Calculated properties

Within GGA-PBEsol, Cl at the asymmetric 60° grain boundary (-9 3 4)/(-5 -1 20) in C11b MoSi2 (lowest arrangement found, 3.32 solute atoms per nm²) (remark: not checked against measurements; the solute changed the boundary's structure; a lower structure may exist) is found to have an avg. per-solute segregation energy (ref. ground-state site in bulk MoSi₂, negative = attractive) of -7.23 eV.